Simulation summary

crystal, symmetry, system, functional, remark, result
BaBi2B4O10, P21/c, Bi on Ba's site, DD-RSH-CAM, further charges may be stable, (+1/0) donor level above the valence band 3.91 eV; donor ionization energy (+1/0) 1.98 eV
silver(II) oxide (0 0 1), No. 14, "O-terminated, with 2 Ag beneath, from the bulk band edges", HSE, -, ionization potential 6.51 eV
Cu3Sn(PO4)4, Pm, "(100) surface, ending in 3 O over O, from the bulk band edges", HSE, -, electron affinity (EA) 7.24 eV
Ga2MoO6V (0 0 1), No. 15, "terminated by 3 O, with Ga beneath", r2SCAN+U, -, sphere-integrated magnetisation of the outermost vanadium atoms 1.45 μ_B; sphere-integrated magnetisation of the outermost molybdenum atoms 1.48 μ_B
SiTi5, No. 155, dilute Zr dopant, r²SCAN, it replaces Ti; with a chemical potential of 0.0 eV for the replaced atom, heat of solution ΔH_sol from the pure element 0.14 eV
Hf2MgO5 (0 0 1), No. 63, "MgO-terminated, with O beneath, from the bulk band edges", HSE, -, electron affinity (EA) 0.24 eV
ScPdPtGa, F-43m, "Pd and Pt on each other's sites, charge: 0", r²SCAN, -, site-exchange energy for two neighboring atoms 0.18 eV
cubic perovskite CsCaF3, Pm-3m, S on F's site, DD-RSH-CAM, further charges may be stable, (+3/+2) triple donor level above the valence band 4.69 eV; (+3/+2) triple donor level below the conduction band 8.21 eV; (+2/+1) double donor level above the valence band 4.95 eV; (+2/+1) double donor level below the conduction band 7.95 eV; (+1/0) donor level above the valence band 5.95 eV; donor ionization energy (+1/0) 6.95 eV
F6HfMg (1 0 0), No. 225, "terminated by half a layer of F, with MgHfF4 beneath, from the bulk band edges", HSE, -, electron affinity (EA) 2.24 eV
Ni2MnSe3, P21/m, -, r2SCAN+rVV10, -, volume per atom 18.9 A^3/atom
GeN6Sr7, No. 60, "La replacing Sr, 8d site (0.2, 0.39, 0.12), in equilibrium with the host's decomposition products", r2SCAN with HSE06 band edges, -, "formation energy (charge +1, Fermi level at VBM) -1.34 eV; formation energy (charge 0, Fermi level at VBM) 0.80 eV"
rubidium hypophosphite (1 0 0), No. 62, "H-terminated, with RbPO2 beneath, from the bulk band edges", HSE, -, electron affinity (EA) 0.03 eV
CaLu2O4, No. 62, Lu self-interstitial, DD-RSH-CAM, -, (+3/+1) transition level above the valence band 5.45 eV; (+3/+1) transition level below the conduction band 1.40 eV; (+1/0) donor level above the valence band 5.57 eV; donor ionization energy (+1/0) 1.28 eV
CuNi2Ti (1 0 0), No. 59, "CuNi2Ti-terminated, with CuNi2Ti beneath", r²SCAN, -, E_surf 2.08 J/m2
Ca2S5Sb2 (1 0 -1), No. 14, "Ca-terminated, with S beneath, from the bulk band edges", r2SCAN+rVV10, -, ionization potential 4.45 eV
Br10CoEr6 (0 1 0), No. 2, "Br-terminated, with Br and Er beneath", r2SCAN+rVV10, 4f levels left out, mean of the two principal surface stresses (tension positive) 0.0 N/m
AlLaSi2 (0001), No. 164, "Al-terminated, with Si beneath", r²SCAN, -, mean of the two principal surface stresses (tension positive) 0.3 N/m
Nb11Ta (0 1 1), No. 71, "Nb-terminated, with Nb, Nb, Nb, Nb, Nb and Ta beneath", r²SCAN, -, electron work function 3.77 eV
CaSr4Te5 (0 0 1), No. 139, "SrTe-terminated, with SrTe and CaTe beneath, from the bulk band edges", HSE, -, electron affinity (EA) 2.46 eV
Ag4Sc, No. 87, "neutral vacant Ag site, under silver-rich conditions", r²SCAN, -, ΔE_f 1.23 eV
zinc-blende ZnSe, -, "interstitial Ar diffusion, neutral", RPA+ on r2SCAN's orbitals, this method missed its lab check, barrier to long-range migration in 3D 0.59 eV
zinc-blende gallium phosphide, -, "interstitial Hf diffusion, neutral, unpaired electrons: 2", r²SCAN, -, E_mig for 3D diffusion 1.22 eV
CoF3, C2/c, "(31-1) surface, ending in 2 F over F, from the bulk band edges", HSE, -, electron affinity (EA) 7.65 eV
MgTe2Zn, No. 115, "antisite Zn on the Te sublattice, growth conditions giving the lowest defect formation energy", r2SCAN+rVV10 with HSE06 band edges, -, defect formation enthalpy with the Fermi energy at midgap 2.94 eV
ZnO, P63mc, "Ru migration by the interstitial mechanism, wurtzite, charge +2", r²SCAN, "At the highest saddle the closed shell isn't the lowest electronic state; If the spin changes on the way, to 4 unpaired electrons, the barrier in r2SCAN in the smaller cell could be as low as 1.13 eV; If the spin changes on the way, to 2 unpaired electrons, the barrier in r2SCAN could be as low as 1.01 eV; If the spin changes on the way, to 2 unpaired electrons, the barrier in HSE06 could be as low as 1.35 eV", E_m in the (0 0 1) plane 1.74 eV; upper-bound estimate of the three-dimensional migration energy barrier 1.87 eV
As2Mg, No. 98, "Ge replacing As, growth conditions giving the lowest defect formation energy", r2SCAN with HSE06 band edges, -, "formation energy (charge +3, Fermi level at VBM) 1.34 eV; formation energy (charge +2, Fermi level at VBM) 1.32 eV; formation energy (charge +1, Fermi level at VBM) 1.07 eV; formation energy (charge 0, Fermi level at VBM) 1.47 eV; formation energy (charge -1, Fermi level at VBM) 2.09 eV"
Ga4PdRhSr2 (1 0 0), No. 38, "Ga-terminated, with SrRh beneath", r²SCAN, -, electron work function 3.80 eV
CuGa3P2Se2, P-4m2, "(114) surface, ending in CuGa3P2Se2 over CuGa3P2Se2", r²SCAN, -, "surface relaxation Δz of the outer Ga atoms (relative to the slab center, outward positive) -0.47 Å; surface relaxation Δz of the outer P atoms (relative to the slab center, outward positive) 0.16 Å; surface relaxation Δz of the outer Cu atoms (relative to the slab center, outward positive) -0.51 Å"
Cu2Si2Y (1 0 1), No. 139, "terminated by half a layer of Y, with Cu beneath", r²SCAN, -, mean of the two principal surface stresses (tension positive) 0.7 N/m
Ca3Ga3Al2, Cmcm, "(001) surface, ending in Ca over Al and, on the other side, ending in CaGa over Ca", r²SCAN, -, surface energy averaged over both terminations 0.88 J/m2; mean direction-averaged surface stress (tensile positive) 0.5 N/m
P2N6H10S, P21/c, "Cl on S's site, in equilibrium with the phases into which the crystal would decompose", r2SCAN+rVV10 with HSE06 band edges, -, defect formation enthalpy with the Fermi energy at midgap 1.97 eV
chalcopyrite silver gallium selenide, No. 122, antisite Ga on the Ag sublattice, r2SCAN+rVV10 with HSE06 band edges, further charges may be stable, (+2/+1) double donor level above the valence band 0.96 eV; (+2/+1) double donor level below the conduction band 0.48 eV; (+1/0) donor level above the valence band 0.99 eV; donor ionization energy (+1/0) 0.44 eV